Computed values

optB88-vdW gives tetragonal TaTi2Ge2 [P4/mbm, no. 127] a near-Fermi-level density of states (DOS, window half-width ≈ 0.4 eV) of 0.539 states/eV per atom.
PBEsol gives orthorhombic Pt2Pd4Ge3 [Amm2, no. 38] a B0 of 192 GPa.
HSE06 predicts that a (110)-oriented monoclinic Bi3Te2Se2 surface [C2/m, no. 12] (film 8.3 angstroms in thickness) (remark: doubtful: it includes the strain energy of another functional's geometry) has a surface energy σ of 0.21 J m⁻².
r²SCAN+D3(BJ) gives a neutral vacancy on the Ga sublattice (V_Ga) (site 1 of 3) in trigonal Ga3ZnY2 [P3m1, no. 156] (24-atom supercell, referenced to the pure elements) a formation enthalpy of 1.62 eV.
r2SCAN gives V substituting for Sn in a sheet of TiSn2S6 (12.5% V) an electron work function of 6.51 eV.
SevenNet-0 (machine-learned potential) gives rhombohedral La2SbSe [R-3m, no. 166] a B0 of 59 GPa.
OFR2 gives a neutral Sc antisite on the Ir site (Sc_Ir) in rhombohedral IrFe3Sc2 [R-3m, no. 166] (24-atom supercell, referenced to the pure elements) (remark: doubtful: it includes the strain energy of another functional's geometry) a formation enthalpy of 2.59 eV.
r²SCAN+SOC gives Te substituting for P (site 3 of 3) in In5AlP6 [C2] (1 in 18) (remark: doubtful: it includes the strain energy of another functional's geometry) a ΔE_sub of 1.23 eV.
r²SCAN+rVV10 predicts that a neutral vacancy on the Li sublattice (V_Li) (8-fold site) in rhombohedral RuLi4H6 [R-3c, no. 167] (44-atom supercell, referenced to the pure elements) (remark: doubtful: it includes the strain energy of another functional's geometry) has a formation enthalpy of 3.06 eV.
PET-OMat-S (machine-learned potential) gives a substitutional Pd impurity at the Rh site (Pd_Rh) (site 2 of 2) in monoclinic RhSi2 [C2/m, no. 12] (1-in-12 replacement) a ΔE_sub of 0.70 eV.
LDA gives a substitutional Na impurity at the Zr site (Na_Zr) in rhombohedral Zr2Al4C5 [R-3m, no. 166] (1-in-6 replacement) a near-Fermi-level density of states (DOS, window half-width ≈ 0.4 eV) of 0.340 states/eV per atom.
MVS predicts that a (11-20) film of YNi2Ga (about 12 Å thick (on the ordered crystal's own axes)) has a calculated band gap Eg of 0.00 eV.
r²SCAN+rVV10 predicts that tetragonal Cu4Ni4Pd [I4/mmm, no. 139] has a near-Fermi-level density of states (DOS, window half-width ≈ 0.2 eV) of 0.769 states/eV per atom, an electron spin polarization in an energy window around EF of -56.41 % and a highest spin moment of any atom of 0.556 μB.
optB86b-vdW predicts that a neutral Zr antisite on the Rh site (Zr_Rh) in tetragonal CuRhZrSi2 [I-4m2, no. 119] (25-atom supercell, referenced to the pure elements) (remark: doubtful: it includes the strain energy of another functional's geometry) has a formation enthalpy of 2.24 eV.
mBEEF gives CaCr2O6 [C2/m] a magnetic moment per atom of 0.22 μB per atom.
r2SCAN predicts that hexagonal Co3Ir3W2 [P-6m2, no. 187] (remark: doubtful: it includes the strain energy of another functional's geometry) has a formation energy of -0.15 eV per atom.
r2SCAN gives Sn2Ge4Te3S3 [Pm] (remark: doubtful) a mh* (harmonic average over directions) of 0.294 mₑ.
r2SCAN predicts that the (100) surface of RbLiCl2 [Cmcm] (6.1 Å film) has an IP of 6.39 eV.
PBEsol predicts that tetragonal ordered Ba1.5Sr1.5LaIn4 [I4/mmm, no. 139] has a near-Fermi-level density of states (DOS, window half-width ≈ 0.4 eV) of 0.689 states/eV per atom, a G_VRH of 18.13 GPa, an E_Hill of 46.06 GPa, a maximum zone-centre vibrational frequency of the computational cell of 131.8 cm⁻¹, a Poisson's ratio (Hill) of 0.271 and a polycrystalline longitudinal sound velocity of 3.133 km/s.
PBEsol+SOC predicts that the (101) surface of MnAl [P4/mmm] (6.4 Å film) has an electron work function of 4.68 eV.
PBEsol predicts that the (010) surface of Na2Li2NpO5 [Cm] (6.7 Å film) has a surface energy σ of 0.51 J m⁻².
N12 gives a neutral vacancy on the Sc sublattice (V_Sc) (site 2 of 2) in monoclinic ordered Sc0.375In0.375Ga0.25N [P2/m, no. 10] (32-atom supercell) a net magnetic moment of the simulation cell (spin only) of 2.976 μB and a highest spin moment of any atom of 0.231 μB.
r2SCAN gives a neutral vacancy on the Zn sublattice (V_Zn) (site 1 of 2) in monoclinic Zn2Cd2Mg3O7 [Cm, no. 8] (42-atom supercell) a net magnetic moment of the simulation cell (spin only) of 2 μB and a highest spin moment of any atom of 0.476 μB.
r2SCAN gives a neutral Fe-on-Pt antisite (site 1 of 2) in FePt3 [I4/mmm] (32-atom cell, Fe-rich) a formation enthalpy of -0.91 eV.
r2SCAN predicts that a substitutional Sc impurity at the Cd site (Sc_Cd) in alpha-CdP2 (1-in-16 replacement) has a lattice parameter a of 9.954 angstrom, a cell length b of 5.442 angstrom, a cell length c of 5.195 angstrom, an average distance from the impurity site to the 4 nearest atoms of 2.605 angstrom and a volumetric strain based on volume per atom of 0.282 %.
AM05 predicts that a neutral Al vacancy (13-fold site) in CoAl4 [I4/mmm] (25-atom cell) has a near-Fermi-level density of states (DOS, window half-width ≈ 0.4 eV) of 0.461 states/eV per atom.
HSE06 gives a (100)-oriented monoclinic IrCuS2 surface [P2/m, no. 10] (film 11.8 angstroms in thickness) an IP of 4.31 eV.
GFN1-xTB (tight binding) gives triclinic ordered InAs0.6P0.2Sb0.2 [P1, no. 1] a polycrystalline longitudinal sound velocity of 3.614 km/s, a polycrystalline transverse sound velocity of 1.598 km/s and a Debye temperature ΘD from the average sound velocity of 175.1 K.
r²SCAN+rVV10 gives rhombohedral GaAl3Mn3YO12 [R-3, no. 148] (remark: not the ground state) a magnetic moment per atom of 0.60 μB per atom.
r2SCAN gives monoclinic ordered Mg0.5Zn0.5S0.75Te0.25 [Cm, no. 8] a lattice parameter a of 13.36 angstrom, a cell length b of 4.022 angstrom, a cell length c of 7.050 angstrom and a cell angle beta (conventional cell) of 100.4 deg.
r²SCAN+SOC predicts that a neutral vacancy on the vanadium sublattice (v_V) in rhombohedral VInMg2O6 [R3, no. 146] (40-atom supercell) has a net magnetic moment of the simulation cell (spin only) of 5 μB, a highest spin moment of any atom of 0.657 μB and a largest single-atom μ_orb (magnitude) of 0.003 μB.
r2SCAN predicts that orthorhombic VTi3O8 [Immm, no. 71] has a highest spin moment of any atom of 0.972 μB and an excess enthalpy over a mechanical mixture of P42/mnm VO2 and P42/mnm TiO2 of 16.97 meV atom⁻¹.